We ran HSEsol on Mg2Rh [I4/mmm] and found that its DOS within ~0.4 eV of E_F is 0.250 states/eV per atom.
We ran optB88-vdW on the (110) surface of AgInSn2 [P4/mmm] (4.7 Å film) (remark: doubtful: it includes the strain energy of another functional's geometry) and found that its surface energy per unit area is 0.5 J/m2.